Crystal  Symmetry  System  Functional  Remark  Surface energy γ [J/m2]
TaNbW4  P-3m1  (10-10) surface, 11.7 Å film  LDA  doubtful: it includes the strain energy of another functional's geometry  3.91